First-principles data

- quartz (SiO2) (P3221), C–Cu defect pair (C(O)–Cu(i)), net spin 1 μB at charge -2 and 0 μB at charge -3, in a metastable form at charge -3: DD-r2SCAN (remark: one charge is never the lowest (negative U); an unsure charge correction) trap level E_t − E_v (3-/2-) 9.12 eV, trap depth E_c − E_t (3-/2-) 1.46 eV
- ferroelectric LiNbO3, Au at an interstitial site: r2SCAN with HSE06 band edges (remark: a lower state may be missing; spin-orbit coupling matters here, and is left out; less sure for a partly filled d or f shell; the host's gap is unsure; the guest may have taken a host atom's site) trap level E_t − E_v (+/3+) 2.37 eV, trap depth E_c − E_t (+/3+) 2.67 eV
- GeSi3 (P-4m2), Ni at the Ge position, an ordered alloy: r2SCAN with HSE06 band edges (remark: less sure for a partly filled d or f shell; this method missed its lab check) trap level E_t − E_v (0/+) 0.12 eV, donor ionization energy (0/+) 0.80 eV
- monoclinic HfO2 (P21/c), N on O's site next to a vacancy of O, on the O site with 3 Hf neighbours at a mean 2.08 Å and the O site with 3 Hf neighbours at a mean 2.08 Å, net spin 1 μB at charge +2 and 0 μB at charge +1, in a metastable form at charge +1: r²SCAN (remark: one charge is never the lowest (negative U); this method missed its lab check) trap level E_t − E_v (+/2+) 1.13 eV, trap depth E_c − E_t (+/2+) 3.45 eV
- monoclinic ZrO2 (P21/c), Ag at the Zr position, net spin 0 μB at charge +1 and 1 μB at charge 0: HISS (remark: the same atoms are lower as another defect; the spin is unsure; one charge is never the lowest (negative U); this method missed its lab check) trap level E_t − E_v (0/+) 2.17 eV, donor ionization energy (0/+) 3.97 eV
- wurtzite GaN (P63mc), B on Ga's site next to Li on Ga's site, net spin 1 μB at charge +1 and 0 μB at charge 0, in a metastable form at charge +1: r²SCAN (remark: the same atoms are lower as another defect; the spin is unsure; one charge would lose its carrier to a band; this method missed its lab check) trap level E_t − E_v (0/+) -0.08 eV, donor ionization energy (0/+) 2.44 eV
- gallium aluminum arsenide Ga7AlAs8 (F-43m), C at the Ga position, an ordered alloy, on the 4a site with 4 As neighbours at a mean 2.46 Å: G₀W₀@r2SCAN + r2SCAN relaxation energies (remark: spin-orbit coupling matters here, and is left out; not converged with the cell's size; not checked against measurements) trap level E_t − E_v (0/+) 1.18 eV, acceptor ionization energy (-/0) 1.34 eV
- sapphire (Al2O3), Ge–vacancy defect pair (Ge(Al)–V(O)), net spin 1 μB at charge -2 and 0 μB at charge -3: HISS (remark: the same atoms are lower as another defect; this method missed its lab check) trap level E_t − E_v (3-/2-) 7.75 eV, trap depth E_c − E_t (3-/2-) 1.70 eV
- gallium phosphide GaP, antisite P on the Ga sublattice, net spin 0 μB at charge 0 and 1 μB at charge -1: DD-r2SCAN acceptor ionization energy (-/0) 1.94 eV, trap depth E_c − E_t (-/0) 0.42 eV
- β-Ga2O3 (C2/m), Li on Ga's site next to a vacancy of O, on the Ga site with 4 O neighbours at a mean 1.84 Å and the O site with 3 Ga neighbours at a mean 1.91 Å, net spin 2 μB at charge +2 and 1 μB at charge +1: HSE06 trap level E_t − E_v (+/2+) 0.64 eV, trap depth E_c − E_t (+/2+) 3.57 eV
- orthorhombic Sb2S3, Au at the Sb position, on the 4c site with 6 S neighbours at a mean 2.84 Å: DD-RSH-CAM (remark: spin-orbit coupling matters here, and is left out; less sure for a partly filled d or f shell; a charge may not be stable) acceptor ionization energy (-/0) 0.67 eV, trap depth E_c − E_t (-/0) 1.14 eV, trap level E_t − E_v (2-/-) 0.72 eV, trap depth E_c − E_t (2-/-) 1.10 eV
- 2H-MoS2 (P63/mmc), Ni on Mo's site: DD-RSH-CAM (remark: less sure for a partly filled d or f shell; a charge may not be stable; a lower state may be missing; this method missed its lab check) trap level E_t − E_v (2-/-) 1.08 eV, trap depth E_c − E_t (2-/-) 0.29 eV
- aluminum nitride AlN, B–Ca defect pair (B(Al)–Ca(Al)), in its lowest form at each charge: DD-r2SCAN (remark: not checked against measurements) trap level E_t − E_v (0/+) 1.02 eV, pressure coefficient of the (+1/0) charge transition level with respect to the valence band edge 0 meV/GPa, pressure coefficient of the depth of the (+1/0) charge transition level below the conduction band edge 44 meV/GPa
- Al7BN8 (Cm), C at an interstitial site, an ordered alloy: DD-RSH-CAM (remark: a lower state may be missing; this method missed its lab check) trap level E_t − E_v (+/2+) 3.05 eV, trap depth E_c − E_t (+/2+) 2.84 eV, trap level E_t − E_v (0/+) 3.40 eV, donor ionization energy (0/+) 2.50 eV
- hafnium zirconium oxide HfZrO4 (Pc), Al at the Hf position, net spin 1 μB at charge 0 and 0 μB at charge -1: HISS (remark: the same atoms are lower as another defect; this method missed its lab check) acceptor ionization energy (-/0) 1.62 eV, trap depth E_c − E_t (-/0) 4.88 eV
- 4H-SiC (P63mc), B on Si's site next to a vacancy of Si, in its lowest form at each charge: r²SCAN (remark: the spin is unsure; the pair may not be bound; its two charges lie on unlike sites or axes; not checked against measurements) trap level E_t − E_v (3-/2-) 2.29 eV, pressure coefficient of the (-2/-3) charge transition level with respect to the valence band edge 9 meV/GPa, pressure coefficient of the depth of the (-2/-3) charge transition level below the conduction band edge -7 meV/GPa
- MgAl2O4 spinel, Gd at the Mg position: r2SCAN with HSE06 band edges + a polaron self-interaction correction (remark: the host's gap may be too narrow; this method missed its lab check; 4f levels left out) trap level E_t − E_v (0/+) 6.83 eV, donor ionization energy (0/+) 0.36 eV
- gallium arsenide GaAs, Zn–vacancy defect pair (Zn(Ga)–V(Ga)), net spin 2 μB at charge 0 and 1 μB at charge -1: r²SCAN (remark: the same atoms are lower as another defect; it has rearranged away from the named sites; the spin is unsure; this method missed its lab check) acceptor ionization energy (-/0) 0.19 eV, trap depth E_c − E_t (-/0) 0.77 eV
- Ag atom dissolved interstitially in amorphous Ga2O3, mean over cells' lowest sites: r2SCAN+rVV10 on r2SCAN geometries (remark: not checked against measurements; a learned potential made the glass) trap level E_t − E_v (+/2+) 0.34 eV
- gallium aluminum phosphide Ga3AlP4 (P-43m), Ag at the Ga position, an ordered alloy: r2SCAN with HSE06 band edges + a polaron self-interaction correction (remark: less sure for a partly filled d or f shell; may be too deep; a charge may not be stable) trap level E_t − E_v (2-/-) 1.15 eV, trap depth E_c − E_t (2-/-) 1.14 eV
- zinc oxide ZnO, As at the O position, net spin 2 μB at charge +1 and 1 μB at charge 0: r²SCAN (remark: this method missed its lab check) trap level E_t − E_v (0/+) 0.52 eV, donor ionization energy (0/+) 0.74 eV
- BN (F-43m), Ta at an interstitial site: r2SCAN with HSE06 band edges (remark: a lower state may be missing; not converged with the cell's size; spin-orbit coupling matters here, and is left out; less sure for a partly filled d or f shell; an unsure finite-size correction; the host's gap may be too narrow; the guest may have taken a host atom's site) trap level E_t − E_v (+/3+) 1.93 eV, trap depth E_c − E_t (+/3+) 3.86 eV
- magnesium oxide MgO, Co at the Mg position, net spin 0 μB at charge +1 and 1 μB at charge 0, in a metastable form at charge 0: r²SCAN (remark: the spin is unsure; a lower electronic state was found; this method missed its lab check) trap level E_t − E_v (0/+) 2.13 eV, donor ionization energy (0/+) 3.56 eV
- rock-salt PbSe (Fm-3m), C on Pb's site: r2SCAN+rVV10 with HSE06 band edges (remark: a lower state may be missing; spin-orbit coupling matters here, and is left out; this method missed its lab check) trap level E_t − E_v (+/2+) 0.53 eV, trap depth E_c − E_t (+/2+) 0.19 eV
- magnesium zinc oxide MgZnO2 (Pmc21), Gd at the Zn position, an ordered alloy: r2SCAN with HSE06 band edges + a hydrogenic model with r2SCAN's band mass (remark: the host's gap may be too narrow; this method missed its lab check; 4f levels left out) trap level E_t − E_v (0/+) 3.78 eV, donor ionization energy (0/+) 0.08 eV
- Ge, divacancy (V(Ge)–V(Ge)), in its lowest form at each charge: DD-r2SCAN (remark: the spin is unsure) trap level E_t − E_v (3-/2-) 0.59 eV, pressure coefficient of the (-2/-3) charge transition level with respect to the valence band edge 9 meV/GPa, pressure coefficient of the depth of the (-2/-3) charge transition level below the conduction band edge 39 meV/GPa
- gallium aluminum phosphide GaAl3P4 (P-43m), Be at the Ga position, an ordered alloy: DD-RSH-CAM + a hydrogenic model with r2SCAN's band mass (remark: this method missed its lab check) acceptor ionization energy (-/0) 0.12 eV, trap depth E_c − E_t (-/0) 2.34 eV
- wurtzite CdS (P63mc), Pb on Cd's site: r2SCAN+rVV10 with HSE06 band edges (remark: spin-orbit coupling matters here, and is left out) trap level E_t − E_v (+/2+) 0.36 eV, trap depth E_c − E_t (+/2+) 1.86 eV, trap level E_t − E_v (0/+) 0.85 eV, donor ionization energy (0/+) 1.38 eV
- Mo atom dissolved interstitially in amorphous Sc2O3, mean over cells' lowest sites: PBEsol on r2SCAN geometries (remark: not checked against measurements; a learned potential made the glass) trap level E_t − E_v (5+/6+) 1.19 eV, trap level E_t − E_v (4+/5+) 1.78 eV, trap level E_t − E_v (3+/4+) 2.48 eV
- diamond (C), S-vacancy complex (S(C)–V(C)), in its lowest form at each charge: DD-r2SCAN acceptor ionization energy (-/0) 3.80 eV, pressure coefficient of the (0/-1) charge transition level with respect to the valence band edge 11 meV/GPa, pressure coefficient of the depth of the (0/-1) charge transition level below the conduction band edge -5 meV/GPa
- indium phosphide InP, Sb at the In position, in its lowest form at each charge: HSE06 trap level E_t − E_v (+/2+) 0.86 eV, pressure coefficient of the (+2/+1) charge transition level with respect to the valence band edge 16 meV/GPa, pressure coefficient of the depth of the (+2/+1) charge transition level below the conduction band edge 72 meV/GPa
- A-type La2O3, Cr at the La position, net spin 4 μB at charge -1 and 5 μB at charge -2, in a metastable form at charge -1: DD-r2SCAN (remark: one charge is never the lowest (negative U); the spin is unsure) trap level E_t − E_v (2-/-) 4.88 eV, trap depth E_c − E_t (2-/-) 1.16 eV